Calculated properties

r2SCAN on r2SCAN+rVV10 geometries predicts that a free-standing (010) film of 7 cation layers cut from θ (C2/m) Al2O3 (indexed on a 11.8 × 2.9 × 5.6 Å cell, bare) (remark: not checked against measurements; it may have no barrier to the lower form; only metastable) has a specific surface energy (mean of both faces) of 2.15 J m⁻², an energy relative to the bulk α (corundum, R-3c) phase of 668.8 meV per cation and a magnitude of the vacuum potential step across the slab of 0.00 eV. rev-vdW-DF2 predicts that CH3C(C)NH2* on Rh(111) has a q_ads (Bader) of -0.21 e, an adsorbate-induced work function change, one adsorbate per 1.01 nm² of -1.07 eV and a highest harmonic vibrational frequency of the adsorbate of 3402 1/cm. DLPNO-CCSD(T)/CBS//B3LYP-D4 plus ωB97M-V/SMD solvation gives the cleavage of the Si–O bond by HF in water for the SiF3-OSi(OH)3 cluster model of SiO2 (microsolvated by 3 extra waters, 1 mol/L etchant, associative route) (remark: this method missed its lab check; the change with temperature is unreliable) a log10 of the Eyring rate constant per bond (s⁻¹) at 80 °C and 1 M etchant of 5.8. r2SCAN+rVV10 predicts that Au_3 on clean TaC(100) (lowest-energy structure lying parallel to the surface) has a d_min(Au-Au) in the cluster of 2.61 Å, a shortest distance to a surface C atom of 2.23 Å, a total Bader charge of the cluster of -0.92 e, a Σm_Hirshfeld over the cluster atoms (spin only) of 0.0 μB and a cluster–support adhesion energy, E_adh (gas-phase cluster fixed in the adsorbed geometry as reference, positive for binding) of 5.46 eV. r2SCAN meta-GGA gives a Zn atom (neighbours O at 1.90, 1.98 and 2.00 Å; nearest metal Ga at 2.68 Å; 1.94 Å from the defect) at an O vacancy (charge +1; the missing O was bonded to 1 Ga and 3 Zn; nearest metals Ga at 1.5 Å, Zn at 1.9 Å, Zn at 2.2 Å, Zn at 2.3 Å and Zn at 3.4 Å) in amorphous Ga-Zn oxide (Ga:Zn = 1:5) (remark: not checked against measurements; a learned potential made the glass; the isotropic part lacks core polarization; this form is never the stable one in HSE06) an isotropic value of the ⁶⁷Zn hyperfine A tensor of 141 MHz, a principal value of A(⁶⁷Zn) with the smallest magnitude of 129 MHz, a principal ⁶⁷Zn hyperfine coupling constant of intermediate magnitude of 132 MHz and a largest-magnitude principal component of the zinc-67 hyperfine interaction of 162 MHz. r2SCAN+rVV10 predicts that the reaction O-H* + Ru(EtCp)2 → O-Ru(EtCp)* + EtCpH (Ru(EtCp)2 = bis(ethylcyclopentadienyl)ruthenium) on methylated amorphous SiO2 as a model for SiOCH, with 2.8 Si–CH3 nm⁻² and 1.4 OH nm⁻² (1.45 nm² supercell) (remark: one patch of a glass that a learned potential made; the slab may have a lower form) has a transition-state Bader charge of the reacting O atom of -1.46 e, a transition-state Bader charge of the reacting H atom of 0.43 e and a transition-state Bader charge of the reacting Ru atom of 0.79 e. optB88-vdW//r2SCAN+rVV10 predicts that MoO2Cl2 adsorbed on a full inhibitor layer of aniline (bound by aniline → C6H6N* + ½ H2; 2.6 per nm²) on clean (110) facet of Mo (1.54 nm² supercell) (remark: not checked against measurements; the adsorbed precursor is ionized, so this holds only at about one per cell) has a molecular adsorption energy (negative if bound) of -1.16 eV. PBE0-D3(BJ)//ωB97X-D3(BJ) gives the gas-phase reaction e + MoH(CO) → CO⁺ + MoH + 2e (remark: not checked against measurements) a thermochemical threshold Eth(0 K) of 14.96 eV. LAK on r2SCAN geometries gives an O atom (bonded to 3 In; 3.09 Å from the defect) at interstitial H (charge -1; as a hydroxyl; nearest metals In at 2.8 Å, In at 2.8 Å, In at 2.9 Å, In at 3.0 Å and In at 3.1 Å) in amorphous oxide with a metal composition of In:Ga:Zn = 2:1:1 (remark: such values missed their lab check; a learned potential made the glass; it may ionize in a larger cell; metals trap two of the electrons, and in HSE06 such forms are almost never as stable as charge +1; includes a lasting rearrangement of the glass) a ¹⁷O NMR quadrupolar coupling parameter C_Q of 3.62 MHz. transition-state theory on optB88-vdW//r2SCAN+rVV10 (no better than guessing on published processes) predicts that the initial uptake of (2,4-dimethylpentadienyl)(ethylcyclopentadienyl)ruthenium after the inhibitor acetylacetone (enol) (100 Pa; a full layer wherever it stays) on bare TiN(100) versus amorphous SiO2 with 4.1 OH per nm² (precursor at 10 Pa) (remark: r2SCAN+rVV10 missed its lab check on sticking probabilities; first steps on ideal surfaces, not a film's selectivity; one patch of a glass that a learned potential made; the slab has a lower form; this approach missed its lab check on selectivity; uptake on SiO2 is rough; uptake on TiN(100) is rough) has a log10 of the uptake rate on TiN(100) over that on SiO2 at 250 °C of -47.0 and a log10 of the uptake rate on TiN(100) over that on SiO2 at 350 °C of -40.5. binary-encounter-Bethe (BEB) theory on Hartree-Fock orbitals with an ωB97M-V threshold predicts that gaseous GeMe3(SMe) (name: (methanethiolato)trimethylgermane) (remark: not checked against measurements) has a maximum total electron-impact ionization cross section of 18.9 Å² and an electron kinetic energy at the ionisation cross-section peak (E_peak) of 68 eV. DFT (PBEsol) predicts that lithium metaniobate (R3c, #161) (LiNbO3-type crystal, [10-10] compressive loading, cell otherwise free to relax) has a true stress in compression at 12% strain of 25.4 GPa, a true stress in compression at 14% strain of 30.4 GPa and a true stress in compression at 16% strain of 35.7 GPa. r2SCAN-D4//ωB97X-D3(BJ) gives TiF(NH3)(g) dissociating to TiF(g) and NH3(g) (remark: not checked against measurements; a ground state's spin is unsure) a bond dissociation energy (BDE) at 0 K of 1.00 eV. r2SCAN+rVV10//rev-vdW-DF2 gives an atomic Ti adlayer on Si-terminated TiSi(210) (b < c < a) (surface cell area 0.97 nm²) (remark: not checked against measurements) an E_f per adsorbate at 1.0 nm⁻² (average, referenced to bulk Ti) of 0.99 eV. HSE06 on r2SCAN+rVV10 geometries predicts that an unsupported 4-cation-layer (101) slab cleaved from ferroelectric o-ZrO2 (Pca21) (polar along c, 1×2 lateral cell, O²⁻ excess on the positive face and equal deficit on the negative face, each 1 per 74 Å²) (remark: not checked against measurements) has an E(parent bulk) − E(monoclinic P21/c bulk) of 62.7 meV per cation. r2SCAN meta-GGA predicts that H_i-O_i in indium gallium zinc oxide (P2/m, #10) (no cation disorder, net spin moment 0 μB in charge state +1 and 1 μB in charge state 0, charge state +1 being a metastable configuration) (remark: one charge is never the lowest (negative U)) has a ΔQ in the one-dimensional configuration coordinate diagram (+1/0) of 10.28 amu^½ Å and a maximum displacement of any atom between the q = +1 and q = 0 geometries of 1.44 Å. B3LYP-D4/C-PCM with no outer waters gives aqueous-phase [Ce(HPO4)(H2O)8]+ (tricapped trigonal prismatic, doublet, ligand bound by 1 phosphoryl O, protonated at phosphoryl O; ligand, in any protonation state: phosphate) a bond length from Ce to the ligand's phosphoryl O of 2.423 Å, a min. Ce–water bond length of 2.611 Å and a max. cerium–water bond length r(Ce–Ow) of 2.659 Å. r2SCAN ΔSCF on r2SCAN+rVV10 geometries predicts that a C atom (bonded to 2 H, O and C) of gaseous ethanol (EtOH) (free molecule) has a C 1s BE (vs. E_vac, one-point calibration to experiment) of 292.34 eV, a C 1s CLS relative to C coordinated to 4 H in an isolated CH4 molecule of 1.50 eV, an initial-state C 1s chemical shift referenced to C bonded to 4 H atoms in the free CH4 molecule of 1.84 eV and a final-state contribution to the C 1s core-level shift relative to C bonded to 4 H in gas-phase CH4 of -0.34 eV. HSE06 hybrid DFT predicts that an O vacancy decorated with 2 F near the interface of amorphous SiO2 on amorphous InGaZnO4 (model no. 2) (z = 3.2 Å into amorphous InGaZnO4, with z = 0 at interface 1) (remark: one site in one model; a nearby site is lower; a lower state of another sort isn't counted; a lower structure may be missing; includes a wider rearrangement of the stack; not checked against measurements) has an Eb relative to 2 free F atoms (positive if bound), EF at the VBM of a-InGaZnO4 of 5.05 eV and an Eb relative to 2 free F atoms (positive if bound), EF at midgap of a-InGaZnO4 of 7.67 eV. HSE06 hybrid DFT gives B_C-B_C in 4H-carborundum (P63mc, #186) (4H polytype, charge -1, spin 1/2, on the quasi-cubic site of C and the quasi-cubic site of C, about Cs symmetry, nucleus: Si with 3 C at 1.88 to 1.91 Å and 1 B at 1.96 Å, 1.96 Å from the atom with the most spin, mean of 2 alike) a N↑ − N↓ in the atom's Voronoi cell of 0.063 electrons, a spin-up minus spin-down s occupation in the atom's PAW sphere of 0.007 electrons, a p-orbital spin population in the atom's PAW sphere of 0.032 electrons and a Nd↑ − Nd↓ in the atom's PAW sphere of 0.008 electrons. DFT (PBEsol) gives HfO2 (polar orthorhombic Pca2₁) doped with Al on 6.25% of the cation sublattice and charge-balanced by vacancies on 1.56% of O sites (biaxially strained (-3%) (001) film, single Hf30Al2O63 SQS, coherent polarization reversal by exchange of the polar and nonpolar spacer layers) (remark: not checked against measurements) a polarisation switching barrier of 69.0 meV per formula unit, a ΔE(reversed − initial), same dopant site occupancy of 34.8 meV per formula unit and a spontaneous polarization Ps (half the switched charge along c) of 54.7 μC/cm2. r2SCAN meta-GGA predicts that trisilicon tetranitride (P63/m, #176) (isostructural with β-Si3N4, uniaxial deformation normal to the (10-10) plane, Poisson contraction not allowed) has a true tensile stress at 1.2% strain of 5.24 GPa, a true tensile stress at 3% strain of 12.9 GPa, a true tensile stress at 6% strain of 24.8 GPa, a true tensile stress at 9% strain of 35.6 GPa, a true tensile stress at 12% strain of 44.9 GPa and a true tensile stress at 15% strain of 52.4 GPa. HSE06 on r2SCAN geometries gives an O atom (bonded to 3 In and 1 Zn; 3.03 Å from the defect) at interstitial H (charge +1; as a hydroxyl; nearest metals Zn at 2.4 Å, In at 2.5 Å, Zn at 2.6 Å, In at 2.7 Å and Zn at 2.7 Å) in amorphous In-Zn oxide (In:Zn = 1:1) (remark: such values missed their lab check; a learned potential made the glass; includes a lasting rearrangement of the glass; the sign means little, as η is near 1) a ¹⁷O NMR quadrupolar coupling parameter C_Q of -3.08 MHz. ωB97M-V/SMD//B3LYP-D4 with no outer waters predicts that the aqueous conversion of [Co(C10H12N2O8)(H2O)]²⁻ (capped trigonal prismatic, quartet, ligand bound by 2 amine N and 4 carboxyl O) to [Co(C10H12N2O8)(H2O)]²⁻ (octahedral, quartet, ligand bound by 2 amine N and 3 carboxyl O) (ligand, in any protonation state: ethylenediaminetetraacetate) (remark: not checked against measurements) has a ΔG⦵ at 25 °C of 3.2 kJ mol⁻¹.